According to r2SCAN+rVV10, LaPtI [P-3m1] has an E_exf of 13.7 meV/Å^2, an E_exfol/atom of 38 meV per atom and a monolayer ionization energy of 5.36 eV.
At the DFT-HSE06 level, Zr(Y) in rhombohedral yttrium oxide fluoride [R-3m, #166] shows a full width at half maximum of the emission band at 300 K for hole capture at charge 0 of 0.76 eV.
At the DFT-HSE06 level, V(Pd) in Pd2BaS4 [P21/m, #11] (on the 2e position, fractional coordinates 0.52, 0.25, 0.01) shows a (+/2+) CTL above the VBM of 0.41 eV, a (+/2+) CTL below the CBM of 1.37 eV, a (2−/−) CTL above the VBM of 1.26 eV and a (2−/−) CTL below the CBM of 0.52 eV.
According to r2SCAN+rVV10 with HSE06 band edges, interstitial Se in Zn2TeSe [P-4m2] (in the growth that favours it most) (remark: further charges may be stable) has a formation energy ΔEf with the Fermi level at the center of the bandgap of 2.15 eV.
At the DFT-r2SCAN level, the (0001) facet of Y3As2P [P-3m1, #164] (terminated by half a plane of Y over As, Y and P) shows an electron work function of 1.90 eV.
According to r2SCAN+rVV10, ThBaBr6 [Pmma, #51] has an electron affinity of an isolated layer of 3.97 eV, a monolayer thickness t (top to bottom atomic plane) of 9.49 Å, a layer-to-layer distance in the crystal of 11.58 Å and a shortest interlayer contact of 3.55 Å.
According to r2SCAN+U, the (310) surface of Mg3NiO4 [Pm-3m] (ending in NiO (out of MgNiO2) over half a plane of Mg2O2 and MgNiO2, from the bulk band edges) has an electron affinity (EA) of 1.78 eV.
At the r2SCAN+rVV10 level, the (211) surface of CsSH [I4/m] (ending in H over Cs2S2, H and H, from the bulk band edges) shows an ionization potential of 4.57 eV.
According to r2SCAN+rVV10, BiPtZr [I4/mmm, #139] has a density of states at the Fermi energy including spin-orbit interaction of 0.44 per eV per atom.
At the r2SCAN+rVV10 level, the (20-1) facet of Sn4Se3S2 [C2/m, #12] (terminated by half a plane of Sn over S and, on the other side, terminated by half a plane of Sn over Se) shows an average surface formation energy of 0.30 J/m^2 and a mean tensile surface stress τ (in-plane average) of 0.7 N/m.
According to DFT-r2SCAN, the (0001) surface of Ca2NBr [R-3m] (ending in half a plane of Br over Ca, from the bulk band edges) has an ionization potential of 5.75 eV.
According to r2SCAN+U, the (011) facet of NiInB2O6 [P-1, #2] (terminated by O over O and NiInB2O2) has a filled surface-state position with respect to the VB maximum of 0.15 eV and a tensile surface stress τ averaged over in-plane directions of 1.5 N/m.
According to r2SCAN+rVV10 with HSE06 band edges, C on Sb's site in BaCaMgSbP [Cmc21] (remark: further charges may be stable) has a full width at half maximum of the emission band at 300 K for hole capture at charge -1 of 0.32 eV.
According to r2SCAN with HSE06 band edges, Ga(Si) in orthorhombic iron disilicide (16g (0.13, 0.23, 0.45)) has a ZPL position for electron capture by a center of charge 0 of 1.31 eV, a lattice relaxation energy for electron capture by the 0 charge state of 0.22 eV, an average phonon energy for electron capture in charge state 0 of 47 meV, a lower limit on the Huang–Rhys factor for electron capture by a center of charge 0 of 4.6, a classical barrier height Eb for radiationless electron capture at defect charge 0 of 1.39 eV and an Eem (radiative e⁻ capture, initial charge 0) of 1.10 eV.
At the DFT-r2SCAN level, the (001) facet of Al2CuIr [Cmme, #67] (terminated by half a plane of Cu over Al) shows a γ_surf of 2.02 J/m^2.
According to DFT-r2SCAN, the (100) facet of Cu2BaGe2O7 [Pnma, #62] (terminated by O over BaGe2, 2 O and 4 O) has a bulk CBM minus lowest unoccupied surface-state energy of 0.14 eV and a tensile surface stress τ averaged over in-plane directions of 0.9 N/m.